- bare α-quartz SiO2(0001), closed by siloxane bridges, etch step (*O)2SiF2 + H2O(g) → (*O)SiF2(OH) + *OH (H2O breaking the Si-O back bond; once the site has reacted with 2 HF), 1.44 nm² cell: r2SCAN+rVV10 Si-O distance at the transition state (a bond that the reaction forms) 1.79 Å, O-H distance at the transition state (a bond that the reaction forms) 1.12 Å, O-H distance at the transition state (a bond that the reaction breaks) 1.33 Å, Si-O distance at the transition state (a bond that the reaction breaks) 1.89 Å, lower bound on the transition state's imaginary frequency 762 cm-1